Task: estimate the PBEsol result for GaS2SbTe (Cc, #9).
Answer: bulk modulus 16 GPa

Q: What does PBEsol give for NbCo3C4 (Pm-3m)?
A: The bulk modulus is 307 GPa.

Task: estimate the GFN1-xTB (tight binding) result for ordered Si0.5Ge0.5C (Pmn21, #31).
Answer: bulk modulus 175 GPa

Task: estimate the PBEsol result for ordered AgGa2AsSe0.5S1.5 (C2, #5).
Answer: bulk modulus 67 GPa

Task: estimate the LDA result for GaGeSbSe (P3m1, #156) (remark: doubtful: it relaxed to a cell whose proportions differ from the given one's by over 8%).
Answer: bulk modulus 34 GPa

Q: What does PET-OMAD-S (machine-learned potential) give for AgGa2LaRh (P4/nmm, #129)?
A: The bulk modulus is 81 GPa.

Task: estimate the PBEsol result for AlO6TaZr (P42nm, #102).
Answer: bulk modulus 220 GPa

Q: What does PBEsol give for Cs2KIrF6 (Fm-3m)?
A: The bulk modulus is 39 GPa.

Q: What does PBEsol give for Zn2InPN4 (Pmn21)?
A: The bulk modulus is 177 GPa.

Task: estimate the SevenNet-0 (machine-learned potential) result for Ag2K10O4PdPt (I4/mmm, #139).
Answer: bulk modulus 19 GPa

Q: What does PET-OMat-S (machine-learned potential) give for ordered Pb2CdS1.5Se1.5 (C2/m, #12)?
A: The bulk modulus is 52 GPa.

Q: What does PBEsol give for Ta5TiW6 (Immm, #71)?
A: The bulk modulus is 251 GPa.

Q: What does HSE06 give for ordered MgSn0.5Si0.5As2 (I-4, #82)?
A: The bulk modulus is 60 GPa.

Q: What does PET-OMat-S (machine-learned potential) give for AuCoIn2Sb2 (R-3m, #166)?
A: The bulk modulus is 80 GPa.

Q: What does PET-OMat-S (machine-learned potential) give for Si2CSn (Fmm2)?
A: The bulk modulus is 93 GPa.

Q: What does SevenNet-l3i5 (machine-learned potential) give for BaO6RhSb (P312, #149)?
A: The bulk modulus is 80 GPa.

Task: estimate the SevenNet-0 (machine-learned potential) result for Ce4Cu4O4S3Te (I4mm, #107).
Answer: bulk modulus 76 GPa

Q: What does SevenNet-0+D3(BJ) (machine-learned potential) give for AgC8CuN6 (Cm, #8)?
A: The bulk modulus is 27 GPa.

Q: What does PBEsol give for HfPt8 (I4/mmm)?
A: The bulk modulus is 271 GPa.

Task: estimate the MACE-MPA-0+D3(BJ) (machine-learned potential) result for ordered AlTa0.5Nb0.5O4 (P2, #3).
Answer: bulk modulus 196 GPa

Task: estimate the PBEsol result for Fe6Pt3PdNi2 (P4/mmm).
Answer: bulk modulus 220 GPa

Task: estimate the SevenNet-0 (machine-learned potential) result for Co3GeSc2 (P63/mmc, #194).
Answer: bulk modulus 126 GPa

Task: estimate the SevenNet-l3i5 (machine-learned potential) result for N4OSc6 (C2/m, #12).
Answer: bulk modulus 159 GPa

Task: estimate the SevenNet-l3i5 (machine-learned potential) result for O3Pt3S (R-3c, #167).
Answer: bulk modulus 164 GPa